Calculated properties

crystal	space group	system	functional	remark	result
adsorbed SiHCl3 on the Si-terminated (011) facet of PtSi (axes chosen so that b < a < c)	-	-	r2SCAN+rVV10//rev-vdW-DF2	the same calculation in rev-vdW-DF2 missed its lab check	adsorption energy E_ads (negative = bound) -0.42 eV; reaction energy to form it from the gases HCl, SiH4 and H2 -2.96 eV
reaction Ru(MeCp)2(g) + 12 HCOOH(g) → Ru(s) + 24 CO(g) + 19 H2(g)	-	-	r2SCAN+rVV10//rev-vdW-DF2	this method missed its lab check, putting depositions too far uphill	ΔE_rxn (electronic) 32.21 eV; free energy of reaction, ΔGr, at 200 °C and a partial pressure of 1 bar for each gas 7.28 eV; free energy of reaction, ΔGr, at 300 °C and a partial pressure of 1 bar for each gas 3.12 eV; free energy of reaction, ΔGr, at 400 °C and a partial pressure of 1 bar for each gas -1.07 eV
bare alpha-Al2O3 (0001)	-	C atom (in C4H12NSi; bonded to 2 H, N and C; one of 2 alike) of reacted SiH3(NEt2) (split into C4H12NSi (on Al and O) and H (on Al)), at a coverage of 0.73/nm²	r2SCAN on r2SCAN+rVV10 geometries	other products may be lower	ground-state partial charge on C from Bader analysis 0.28 e; final-state Bader charge of C, including the core-hole charge -0.77 e; Bader electrons gained by the adsorbate upon core-hole creation (overestimates the charge transfer) 0.12
a-InGaZnO4 obtained at a quenching rate of 3 K ps⁻¹	-	In atom (neighbours O at 2.12, 2.13, 2.13, 2.16 and 2.23 Å; nearest metal Ga at 3.11 Å; 5.22 Å from the defect) at an O vacancy (charge +1; the missing O was bonded to 1 In, 1 Ga and 1 Zn; nearest metals In at 2.0 Å, Zn at 2.0 Å, Ga at 2.6 Å, Ga at 3.2 Å and In at 3.8 Å)	LAK on r2SCAN geometries	not checked against measurements; a learned potential made the glass; it may ionize in a larger cell; the isotropic part lacks core polarization; this form is never the stable one in HSE06	a_iso(¹¹⁵In) 83.0 MHz; principal value of A(¹¹⁵In) with the smallest magnitude 82.0 MHz; principal hyperfine parameter Aii of ¹¹⁵In (second largest in magnitude) 82.0 MHz; A_max(¹¹⁵In) (hyperfine principal value of largest magnitude) 84.0 MHz
tetragonal (P4mm) BaTiO3(001) sandwiched between short-circuited Pt(001) electrodes	-	9 cation planes thick, ending in TiO2, fcc Pt strained to fit the film, abrupt single-domain model, polarity named as it started	LDA on r2SCAN+rVV10 geometries	the same calculation in HSE06 missed its lab check; the film is so thin that its interfaces distort its middle; the film lost most of its polarization as it relaxed; carriers spilled into the film in r2SCAN+rVV10, so barriers and fields reflect a pinned band edge, not the interface	electron barrier height for polarization directed away from the interface -0.07 eV; electron barrier Φe at the interface with positive bound polarization charge -0.12 eV; EF − EV at the interface that the polarisation points away from 1.80 eV; p-type SBH (polarization into the interface) 1.85 eV
monoclinic HfO2	-	(Al(Hf)–N(O)) defect complex, charge -1, spin 1/2, on the O site with 3 Hf at a mean 2.08 Å, about C1 symmetry, nucleus: Hf with 6 O at 2.03 to 2.28 Å and 1 N at 2.17 Å, 2.17 Å from the atom with the most spin	DD-PBE0 on HSE06 geometries	this charge is never the stable one	local spin population from Voronoi analysis 0.002 electrons
Hf0.5Zr0.5O2 (polar orthorhombic Pca2₁) doped with Ca on 9.38% of the cation sublattice and charge-balanced by vacancies on 4.69% of O sites	-	stress-free, one Zr15Hf14Ca3O61 SQS, monodomain, 1 = long axis, 3 = polarization direction with fluorite as the nonpolar reference	r2SCAN+rVV10	not checked against measurements; a more distorted form of the stress-free polar phase is lower	piezoelectric stress coefficient e33 -0.65 C m⁻²; piezoelectric stress coefficient e31 1.72 C m⁻²; piezoelectric stress coefficient e32 -2.23 C m⁻²; piezoelectric stress coefficient e15 0.24 C m⁻²; piezoelectric stress coefficient e24 0.65 C m⁻²
α-quartz SiO2	P3221	As on Si's site next to C on O's site, charge -1	r2SCAN	-	O Bader charge (one atom, 3.4 Å from the defect center) -1.63 e; O Bader charge (one atom, 3.5 Å from the defect center) -1.62 e; Si Bader charge (one atom, 3.6 Å from the defect center) 3.21 e; O Bader charge (one atom, 3.6 Å from the defect center) -1.61 e; avg. Bader charge (2 O sites, 3.7 Å from defect center) -1.62 e; O Bader charge (one atom, 3.9 Å from the defect center) -1.62 e
reaction Ti(CH3CH(CH3)OH)N* → TiN* + CH3CH(CH3)OH* on N/Ti-terminated TiN(100)	-	-	harmonic transition-state theory on RPBE//rev-vdW-DF2	-	log10 of the forward rate coefficient in s⁻¹ at 200 °C 5.8; log10 of the forward rate coefficient in s⁻¹ at 300 °C 6.9; log10 of the forward rate coefficient in s⁻¹ at 400 °C 7.7; lg(k_rev/s⁻¹) at 300 °C, site-normalised, unit coverages 11.6
aqueous [FeF5(H2O)]²⁻	-	octahedral, sextet	ωB97M-V/SMD//B3LYP-D4 with no outer waters	-	lowest Fe–F Wiberg bond index 0.30; largest Fe–F Wiberg bond order 0.35; Fe–OH2 Wiberg bond index 0.12
bare W(110)	-	reaction Ru(EtCp)2 → Ru(EtCp)* + EtCp* (Ru(EtCp)2 = bis(ethylcyclopentadienyl)ruthenium) at a full inhibitor layer of butanal (bound by butanal → C4H7O* + ½ H2; 4.0 per nm²), 1.48 nm² cell, gas at 10 Pa	transition-state theory on rev-vdW-DF2//r2SCAN+rVV10	not checked against measurements; from a constrained structure, not a true saddle; the final products' energy is unknown; the inhibitors move aside, over an unknown barrier; with estimated vibrations	log10 of the net rate per site in s⁻¹ at 150 °C, ignoring competing reactions -61.8; log10 of the net rate per site in s⁻¹ at 250 °C, ignoring competing reactions -50.3; log10 of the net rate per site in s⁻¹ at 350 °C, ignoring competing reactions -42.5
bare Cu(111) slab	-	Mo atom (in Cl2Mo; bonded to 2 Cl, and to 4 Cu of the surface) of the adsorbed product of the step MoCl3* → MoCl2* + Cl* (earlier: MoCl5 dissociates at its bond to Cl, then the fragment gives Cl to the face), at a coverage of 1.14/nm²	PBEsol ΔSCF on r2SCAN+rVV10 geometries	its lab check passed, but had no case like this; its calibration, in a metal, may not carry over; the product may have lower forms; about the mean of a spin-split line; less sure for a transition metal in a compound	Mo 3d5/2 core-level binding energy (CLBE, Fermi-level reference, aligned to one measured peak) 227.63 eV